DFT results

At the DFT-r2SCAN level, orthorhombic WMoIrCu in Pmmm, No. 47 shows a theoretical density of 15.58 g cm⁻³, a ⟨d_NN⟩ of 2.682 Å, a lattice constant a of 3.733 Å, a length of lattice vector b of 3.853 Å, a unit cell dimension c of 3.969 Å and a mean bond length between the Cu site and its 12 nearest neighbours of 2.724 Å. At the DFT-r2SCAN level, monoclinic RuSbAs in P2_1/c, No. 14 shows a theoretical density of 8.297 g cm⁻³, a ⟨d_NN⟩ of 2.484 Å, a lattice constant a of 6.374 Å, a length of lattice vector b of 6.350 Å, a unit cell dimension c of 6.395 Å and a conventional-cell β of 112.9 deg. Experiment gives RuSbAs (loellingite, Pnnm) a density of 8.45 g/cm³ (298 K).